r2SCAN predicts that the (131) face of scandium(III) sulfide (C2/m, #12) (outermost layer Sc2S3, subsurface Sc2S3) has an azimuthally averaged tensile surface stress of 0.9 N/m.
r2SCAN gives NpB2C (R-3m, #166) a formation energy per atom of -0.51 eV per atom.
r²SCAN+rVV10 with HSE06 band edges gives Te on Cd's site in Cd4ZnTe5 (R3m) (site 3a at 0 0 0.2) a (2−/−) thermodynamic transition level above the valence band edge of 1.21 eV and a (2−/−) thermodynamic transition level below the conduction band edge of 0.36 eV.
r2SCAN predicts that the (112) face of Ag2BeSiS4 (I-4, #82) (outermost layer a half-occupied layer of S, subsurface Ag2BeSi, from the bulk band edges) has a CBM depth below vacuum of 3.32 eV.
r²SCAN+rVV10 predicts that CuScSn2Se5 (Cmc21, #36) has an interlayer binding energy without relaxation of the isolated layer of 54.5 meV/Å^2, a d_interlayer (bulk) of 9.07 angstrom and a shortest interlayer contact of 3.36 angstrom.
HSE06 gives Ni_{Ti} in rutile (titanium dioxide) (remark: further charges may be stable) a zero-phonon transition energy for electron capture by the q = -1 defect of 2.61 eV, a relaxation energy E_rel (electron capture, initial charge -1) of 1.10 eV, an avg. phonon energy (e⁻ capture at q = -1) of 75 meV, a HR factor S, lower limit (e⁻ capture, charge state -1) of 14.6, a classical NMP barrier (e⁻ capture, initial charge state -1) of 0.51 eV and an emission peak energy for radiative electron capture in charge state -1 of 1.51 eV.
HSE06 gives Sr_{i} in SrCaSi (Pnma, #62) (remark: further charges may be stable) a (+/2+) thermodynamic transition level above the valence band edge of 0.83 eV, a (+/2+) thermodynamic transition level below the conduction band edge of 0.03 eV, a (0/+) thermodynamic transition level above the valence band edge of 0.86 eV and a (0/+) thermodynamic transition level below the conduction band edge of 0.00 eV.
r²SCAN+rVV10 gives the (010) surface of ScInTe3 (Cmc21) (ending in Te over Te and In) an energy per unit area to cleave the crystal of 16.9 meV/Å^2 and an azimuthally averaged tensile surface stress of 0.0 N/m.